Simulation summary

## LaYAu₂Ge₂ (No. 44)
r²SCAN+SOC results
remark: doubtful: it includes the strain energy of another functional's geometry
mixing enthalpy with respect to P63/mmc LaAuGe and P63/mmc YAuGe: 15.41 meV atom⁻¹